Simulation summary

DFT (PBEsol) predicts that the (11-20) surface of InAl3Sb4 (space group R3m) (4.4 Å film) has an electron affinity χ of 3.8 eV.

BLYP gives the (110) surface of PbCO2Cl (space group C2/m) (8.3 Å film) an electron affinity χ of 3.3 eV.